Simulation summary

Fe3Al2Si3 in P-1, Te substituting for Al (13-fold site), 1 in 8 | DFT-r2SCAN (remark: doubtful) | total magnetic moment per cell: 3 μB | maximum site-projected spin moment: 0.975 μB